DFT results

## a-Si₃N₄ with 4.3 NH₂/nm² and 4.3 NH/nm², reaction [C5H7O2]* + Ru(tmm)(CO)3 → [C5H7O2]Ru(tmm)(CO)2* + CO (Ru(tmm)(CO)3 = tricarbonyl(trimethylenemethane)ruthenium) at a full inhibitor layer of acetylacetone (enol) (bound by Hacac + NH2* → C5H7O2* + NH3; 3.4 per nm²), 1.16 nm² surface unit cell, gas-phase pressure of 10 Pa
transition-state theory on r2SCAN+rVV10 results
remark: not checked against measurements; from a constrained structure, not a true saddle; its edge-sharing tetrahedra may be unusually reactive; one patch of a glass that a learned potential made; the slab has a lower form; with estimated vibrations
Arrhenius activation energy of the reaction from the adsorbed state (250 °C): 1.86 eV
log10 of the prefactor of the reaction from the adsorbed state in s⁻¹ (250 °C): 13.5
log10 of the rate constant of the reaction from the adsorbed state in s⁻¹ (250 °C): -4.5
log10 of the reverse rate constant in s⁻¹ (250 °C): 5.3
log10 of the reaction probability per collision (250 °C): -18.5

## amorphous Ta₂O₅ with 4.7 OH/nm², reaction O-H* + MoCl5 → O-MoCl4* + HCl, 1.27 nm² surface unit cell, gas-phase pressure of 10 Pa
transition-state theory on optB88-vdW//r2SCAN+rVV10 results
remark: r2SCAN+rVV10 missed its lab check on sticking probabilities; a higher saddle may lie on the way; includes a surface proton's move; one patch of a glass that a learned potential made; other bonds change too; the slab has a lower form; with estimated vibrations
Arrhenius activation energy of the reaction from the adsorbed state (250 °C): 0.36 eV
log10 of the rate constant of the reaction from the adsorbed state in s⁻¹ (250 °C): 10.6

## bare (110) face of tungsten, reaction HfCp(NMe2)3 → C11H22HfN3* + H* (by C-H scission; HfCp(NMe2)3 = (cyclopentadienyl)tris(dimethylamido)hafnium) at a full inhibitor layer of butanal (bound by butanal → C4H7O* + ½ H2; 4.0 per nm²), 1.48 nm² surface unit cell, gas-phase pressure of 10 Pa
transition-state theory on r2SCAN+rVV10 results
remark: not checked against measurements; with estimated vibrations
Arrhenius activation energy of the reaction from the adsorbed state (250 °C): 1.79 eV
log10 of the prefactor of the reaction from the adsorbed state in s⁻¹ (250 °C): 8.2
log10 of the rate constant of the reaction from the adsorbed state in s⁻¹ (250 °C): -9.1
log10 of the reaction probability per collision (250 °C): -22.5

## amorphous HfO₂ with 6.7 OH/nm², reaction O-H* + AlMe2(OiPr) → O-AlMe2* + iPrOH (AlMe2(OiPr) = isopropoxodimethylaluminium), 1.19 nm² surface unit cell, gas-phase pressure of 10 Pa
transition-state theory on HSE06-D3(BJ)//r2SCAN+rVV10 results
remark: r2SCAN+rVV10 missed its lab check on sticking probabilities; includes a rearrangement of the surface; one patch of a glass that a learned potential made
Arrhenius activation energy of the reaction from the adsorbed state (250 °C): 0.36 eV
log10 of the rate constant of the reaction from the adsorbed state in s⁻¹ (250 °C): 9.4

## bare (111) face of copper, reaction Ru(tmm)(CO)3 → Ru(tmm)(CO)2* + CO* (Ru(tmm)(CO)3 = tricarbonyl(trimethylenemethane)ruthenium) at a full inhibitor layer of ethanol (bound by EtOH → C2H5O* + ½ H2; 4.7 per nm²), 1.48 nm² surface unit cell, gas-phase pressure of 10 Pa
transition-state theory on optB88-vdW//r2SCAN+rVV10 results
remark: not checked against measurements; the inhibitors move aside, over an unknown barrier; the top may be a constrained point on the way into the layer; with estimated vibrations
Arrhenius activation energy of the reaction from the adsorbed state (250 °C): 1.47 eV
log10 of the rate constant of the reaction from the adsorbed state in s⁻¹ (250 °C): -1.1
log10 of the reverse rate constant in s⁻¹ (250 °C): 7.7
log10 of the forward rate per site in s⁻¹, ignoring the reverse reaction (250 °C): -10.9

## hydroxylated monoclinic ZrO2(-111), with 4.5 bridging OH per nm², reaction Ru(dmbd)(CO)3 → Ru(dmbd)(CO)2* + CO (Ru(dmbd)(CO)3 = tricarbonyl(2,3-dimethylbutadiene)ruthenium), 1.33 nm² cell, gas at 10 Pa
transition-state theory on rev-vdW-DF2//r2SCAN+rVV10 results
remark: this method missed its lab check on sticking probabilities
Arrhenius activation energy of the reaction from the adsorbed state (250 °C): 1.43 eV
log10 of the rate constant of the reaction from the adsorbed state in s⁻¹ (250 °C): -1.8
log10 of the reverse rate constant in s⁻¹ (250 °C): 11.3
log10 of the reaction probability per collision (250 °C): -13.7

## methylated amorphous SiO2 (a model of SiOCH), with 2.8 Si-CH3 and 1.4 OH per nm², reaction O-H* + AlEt3 → O-AlEt2* + C2H6 (AlEt3 = triethylaluminium) at a full inhibitor layer of (dimethylamino)trimethylsilane (bound by SiMe3(NMe2) + H* → SiC3H9* + C2H7N; 0.7 per nm²), 1.45 nm² cell, gas at 10 Pa
transition-state theory on r2SCAN+rVV10 results
remark: not checked against measurements; one patch of a glass that a learned potential made; the slab may have a lower form; with estimated vibrations
Arrhenius activation energy of the reaction from the adsorbed state (250 °C): 1.24 eV
log10 of the prefactor of the reaction from the adsorbed state in s⁻¹ (250 °C): 13.0
log10 of the rate constant of the reaction from the adsorbed state in s⁻¹ (250 °C): 1.1
log10 of the reverse rate constant in s⁻¹ (250 °C): -8.1
Arrhenius activation energy of desorption of the gaseous product (250 °C): 0.21 eV
log10 of the prefactor of desorption of the gaseous product in s⁻¹ (250 °C): 14.9

## amorphous Al₂O₃ with 7.2 OH/nm², reaction [C4H7O2]* + Mo(CO)6 → [C4H7O2]Mo(CO)5* + CO at a full inhibitor layer of butanoic acid (bound by nPrCOOH + OH* → C4H7O2* + H2O; 4.5 per nm²), 1.11 nm² surface unit cell, gas-phase pressure of 10 Pa
transition-state theory on r2SCAN+rVV10 results
remark: not checked against measurements; one patch of a glass that a learned potential made; the slab has a lower form; with estimated vibrations
Arrhenius activation energy of the reaction from the adsorbed state (250 °C): 1.63 eV
log10 of the prefactor of the reaction from the adsorbed state in s⁻¹ (250 °C): 12.3
log10 of the rate constant of the reaction from the adsorbed state in s⁻¹ (250 °C): -3.4
log10 of the reverse rate constant in s⁻¹ (250 °C): 9.9
log10 of the reaction probability per collision (250 °C): -16.1

## bare (110) face of molybdenum, reaction Mo(CO)6 → Mo(CO)5* + CO* at a full inhibitor layer of 1,3-dimethylimidazol-2-ylidene (bound by IMe → C5H7N2* + ½ H2; 2.6 per nm²), 1.54 nm² surface unit cell, gas-phase pressure of 10 Pa
transition-state theory on optB88-vdW//r2SCAN+rVV10 results
remark: not checked against measurements; an unconfirmed saddle; the inhibitors move aside, over an unknown barrier; with estimated vibrations
Arrhenius activation energy of the reaction from the adsorbed state (250 °C): 1.42 eV
log10 of the rate constant of the reaction from the adsorbed state in s⁻¹ (250 °C): -4.7
log10 of the reverse rate constant in s⁻¹ (250 °C): -9.1
log10 of the reaction probability per collision (250 °C): -15.7

## clean TiN (100) facet, reaction [C2H2N3]* + Ru(EtCp)2 → EtCp* + [C2H2N3]Ru(EtCp)* (Ru(EtCp)2 = bis(ethylcyclopentadienyl)ruthenium) at a full inhibitor layer of 1,2,4-triazole (bound by triazole → C2H2N3* + ½ H2; 5.6 per nm²), less one molecule per cell,, 1.78 nm² surface unit cell, gas-phase pressure of 10 Pa
transition-state theory on optB88-vdW//r2SCAN+rVV10 results
remark: not checked against measurements; a lower path may exist; from a constrained structure, not a true saddle; with estimated vibrations
Arrhenius activation energy of the reaction from the adsorbed state (250 °C): 5.66 eV
log10 of the rate constant of the reaction from the adsorbed state in s⁻¹ (250 °C): -41.1
log10 of the reaction probability per collision (250 °C): -49.2

## bare (0001) face of ruthenium, reaction HfCp(NMe2)3 → C11H22HfN3* + H* (by C-H scission; HfCp(NMe2)3 = (cyclopentadienyl)tris(dimethylamido)hafnium) at a full inhibitor layer of thiophene (bound by thiophene → C4H4S*; 2.5 per nm²), less one molecule per cell,, 1.57 nm² surface unit cell, gas-phase pressure of 10 Pa
transition-state theory on r2SCAN+rVV10 results
remark: not checked against measurements; with estimated vibrations
Arrhenius activation energy of the reaction from the adsorbed state (250 °C): 0.36 eV
log10 of the prefactor of the reaction from the adsorbed state in s⁻¹ (250 °C): 13.1
log10 of the rate constant of the reaction from the adsorbed state in s⁻¹ (250 °C): 9.7
log10 of the reverse rate constant in s⁻¹ (250 °C): 10.6
log10 of the reaction probability per collision (250 °C): -1.0

## Si(100)-(2×1), with one H on each dimer atom, reaction Ru(dmbd)(CO)3 → Ru(dmbd)(CO)2* + CO (Ru(dmbd)(CO)3 = tricarbonyl(2,3-dimethylbutadiene)ruthenium), 1.18 nm² cell, gas at 10 Pa
transition-state theory on HSE06-D3(BJ)//r2SCAN+rVV10 results
remark: r2SCAN+rVV10 missed its lab check on sticking probabilities; with estimated vibrations
Arrhenius activation energy of the reaction from the adsorbed state (250 °C): 1.62 eV
log10 of the rate constant of the reaction from the adsorbed state in s⁻¹ (250 °C): -1.7
log10 of the reverse rate constant in s⁻¹ (250 °C): 3.2
log10 of the reaction probability per collision (250 °C): -14.0

## Cu native-oxide surrogate, Cu₂O(100) with 5.6 bridging OH per square nanometer, reaction HfI4 → HfI3* + I* (with one of the surface's OH pulled off it and onto the Hf in the product's settled form), 1.43 nm² surface unit cell, gas-phase pressure of 10 Pa
transition-state theory on optB88-vdW//r2SCAN+rVV10 results
remark: r2SCAN+rVV10 missed its lab check on sticking probabilities; a lower path may exist; includes a rearrangement of the surface; the saddle covers only part of the step
Arrhenius activation energy of the reaction from the adsorbed state (250 °C): 0.46 eV
log10 of the rate constant of the reaction from the adsorbed state in s⁻¹ (250 °C): 8.0

## a-Si₂N₂O surface with 1.7 NH₂ nm⁻², 3.4 OH nm⁻² and 3.4 NH nm⁻², reaction Ru(tmm)(CO)3 → Ru(tmm)(CO)2* + CO (Ru(tmm)(CO)3 = tricarbonyl(trimethylenemethane)ruthenium) at a full inhibitor layer of (dimethylamino)trimethylsilane (bound by SiMe3(NMe2) + H* → SiC3H9* + C2H7N; 2.5 per nm²), less one molecule per cell,, 1.18 nm² surface unit cell, gas-phase pressure of 10 Pa
transition-state theory on rev-vdW-DF2//r2SCAN+rVV10 results
remark: not checked against measurements; its edge-sharing tetrahedra may be unusually reactive; one patch of a glass that a learned potential made; the slab has a lower form; with estimated vibrations
Arrhenius activation energy of the reaction from the adsorbed state (250 °C): 1.88 eV
log10 of the rate constant of the reaction from the adsorbed state in s⁻¹ (250 °C): -4.4
log10 of the reverse rate constant in s⁻¹ (250 °C): 8.2
Arrhenius activation energy of desorption of the gaseous product (250 °C): 0.21 eV
log10 of the rate constant of desorption of the gaseous product in s⁻¹ (250 °C): 11.4
log10 of the reaction probability per collision (250 °C): -18.3

## amorphous InGaZnO₄ with 6.9 OH/nm², reaction O-H* + Hf(NMe2)4 → O-Hf(NMe2)3* + HNMe2 (Hf(NMe2)4 = tetrakis(dimethylamido)hafnium) at a full inhibitor layer of (dimethylamino)trimethylsilane (bound by SiMe3(NMe2) + H* → SiC3H9* + C2H7N; 3.4 per nm²), less one molecule per cell,, 1.16 nm² surface unit cell, gas-phase pressure of 10 Pa
transition-state theory on r2SCAN+rVV10 results
remark: not checked against measurements; one patch of a glass that a learned potential made; the slab has a lower form; with estimated vibrations
Arrhenius activation energy of the reaction from the adsorbed state (250 °C): 0.94 eV
log10 of the prefactor of the reaction from the adsorbed state in s⁻¹ (250 °C): 8.6
log10 of the rate constant of the reaction from the adsorbed state in s⁻¹ (250 °C): -0.4
log10 of the reverse rate constant in s⁻¹ (250 °C): 6.5
log10 of the reaction probability per collision (250 °C): -12.9